Calculated properties

- BaGa4Se7 (BGSe) [#7], neutral Ga vacancy (V_Ga) (site 1 of 4), 24-site supercell, all Δμ = 0 relative to the elemental phases: DFT-PBEsol (remark: doubtful) ΔE_f 2.86 eV
- Mg2SnSiN4 [#82], neutral Si-on-Sn antisite defect (Si_Sn), 32-site supercell, all Δμ = 0 relative to the elemental phases: DFT-PBE (remark: doubtful: it includes the strain energy of another functional's geometry) ΔE_f -3.54 eV
- RhPb2 [I4/mcm], neutral Pb-on-Rh antisite, 24-atom cell, Rh-rich: SevenNet-l3i5 (machine-learned potential) ΔE_f 1.44 eV
- zinc blende boron arsenide, neutral As interstitial (As_i), 32-atom cell, As-rich growth conditions: DFT-PBEsol ΔE_f 7.60 eV